Crystal & Space group & System & experiment & Functional & Result \\
\hline
β-cristobalite-type germanium(IV) oxide & I-42d & - & GeO2 (amorphous): optical gap = 5.63 eV & B3LYP & calculated band gap 5.63 eV \\
Hf4S3Te3Se2 & - & two-dimensional structure, strained +2% along both in-plane axes & - & WC & ionization potential 5.10 eV \\